compound & case & functional & total magnetization of the cell [Bohr magnetons] & largest local magnetic moment (spin contribution) [Bohr magnetons] \\
\hline
SiS2 & gallium atom occupying a silicon lattice site in a sheet, 4.17% Ga & r²SCAN & 1 & 0.134 \\